formula  symmetry  system  functional  remark  electron effective mass [m0]
Ga4TeSeS2  -  two-dimensional crystal, +1% biaxial strain in its plane  DFT-LDA  -  0.18
Hf2GeSiO8  I-4  +2.4% biaxial strain in the (110) plane, other dimensions held  DFT (PBEsol)  -  1.11
Na2Li2OS  R-3m  -  DFT (PBEsol)  -  0.38
Ga2Al3Sb5 (gallium aluminum antimonide)  Imm2  -2.25% biaxial strain in the (100) plane, other dimensions held  rSCAN  doubtful  0.17